Ag$_{2}$InSnTe$_{4}$ (silver indium tin telluride) (I$\bar{4}$2m); r2SCAN+rVV10; principal component of the electric field gradient at the tin site: 1.63 ×10²¹ V/m²; Sn quadrupolar asymmetry parameter η$_{Q}$: 0.00; principal component of the electric field gradient at the tellurium site: -27.3 ×10²¹ V/m²; Te quadrupolar asymmetry parameter η$_{Q}$: 0.98
intermetallic Sr$_{2}$AuIn$_{7}$ (P$\bar{4}$m2); r²SCAN; principal component of the electric field gradient at the strontium site: 1.47 ×10²¹ V/m²; Sr quadrupolar asymmetry parameter η$_{Q}$: 0.89; magnitude of C$_{Q}$(Sr): 10.8 MHz; highest nuclear quadrupole resonance frequency of strontium: 1.68 MHz
Tl2VF6 (C2/m); r2SCAN+U; principal component of the electric field gradient at the thallium site: -1.59 ×10²¹ V/m²; Tl quadrupolar asymmetry parameter η$_{Q}$: 0.91; principal component of the electric field gradient at the vanadium site: 8.73 ×10²¹ V/m²; V quadrupolar asymmetry parameter η$_{Q}$: 0.14; magnitude of C$_{Q}$(V): 11.0 MHz; highest nuclear quadrupole resonance frequency of vanadium: 2.35 MHz
intermetallic Ba$_{2}$Ag$_{3}$Zn$_{2}$ (C2/m); r²SCAN; principal component of the electric field gradient at the barium site: -4.53 ×10²¹ V/m²; Ba quadrupolar asymmetry parameter η$_{Q}$: 0.83; magnitude of C$_{Q}$(Ba): 25.8 MHz; highest nuclear quadrupole resonance frequency of barium: 14.3 MHz; principal component of the electric field gradient at the zinc site: 4.33 ×10²¹ V/m²; Zn quadrupolar asymmetry parameter η$_{Q}$: 0.35